crystal	symmetry	case	functional	remark	result
3R-GaSe	-	(0001) biaxial strain, ε = -2%	SevenNet-0+D3(BJ) (machine-learned potential)	-	energy relative to the unstrained cell 6.225 meV/atom; mean in-plane stress, positive in tension -2.079 GPa
AgCrO2	C2/m	-3% biaxial strain in the (100) plane, other dimensions held	MACE-MPA-0 (machine-learned potential)	doubtful	energy relative to the unstrained cell 31.38 meV/atom; mean in-plane stress, positive in tension -14.01 GPa
FO₂Ta	P4/mmm, tetragonal	uniaxially strained by -3.6% along [001]	PET-MAD-S 1.6 (machine-learned potential)	-	energy relative to the unstrained cell 23.52 meV/atom; uniaxial stress, positive in tension -14.88 GPa
AlInN₂	Cm, monoclinic	uniaxially strained by +2.4% along [010]	PET-OMAD-S+D3(BJ) (machine-learned potential)	-	energy relative to the unstrained cell 4.503 meV/atom; uniaxial stress, positive in tension 4.778 GPa
NbSi₆Ti₂	C222, orthorhombic	uniaxially strained by +0.75% along [010]	PET-OMAD-S (machine-learned potential)	-	energy relative to the unstrained cell 0.620 meV/atom; uniaxial stress, positive in tension 1.886 GPa
N₃Sc₂Y	Cmcm, orthorhombic	uniaxially strained by -0.75% along [010]	PET-OMat-S (machine-learned potential)	-	energy relative to the unstrained cell 0.282 meV/atom; uniaxial stress, positive in tension -0.771 GPa
Al₂SSe	P-6m2, hexagonal	(0001) biaxial strain, ε = -2.25%	vdW-DF	-	energy relative to the unstrained cell 9.533 meV/atom; mean in-plane stress, positive in tension -2.747 GPa
MoO₉W₂	Cmmm, orthorhombic	uniaxially strained by -1.2% along [010]	PET-OMAD-S (machine-learned potential)	-	energy relative to the unstrained cell 2.357 meV/atom; uniaxial stress, positive in tension -4.166 GPa
L12 FeNi₃	Pm-3m, cubic	(001) in-plane biaxial strain of +2.4%, no out-of-plane cell relaxation	EAM (force field)	-	energy relative to the unstrained cell 12.54 meV/atom; mean in-plane stress, positive in tension 7.007 GPa
GaInTe₂	I222, orthorhombic	under uniaxial strain of +2.25% in the [100] direction, other dimensions fixed	PBE	-	energy relative to the unstrained cell 2.333 meV/atom; uniaxial stress, positive in tension 1.196 GPa
MgO₄Zn₃	P3m1, trigonal	uniaxially strained by -1% along [0001]	PBEsol	-	energy relative to the unstrained cell 0.512 meV/atom; uniaxial stress, positive in tension -1.267 GPa
rock salt LaSb	Fm-3m, cubic	(001) biaxial strain, ε = +1.5%	PBE	-	energy relative to the unstrained cell 6.229 meV/atom; mean in-plane stress, positive in tension 1.870 GPa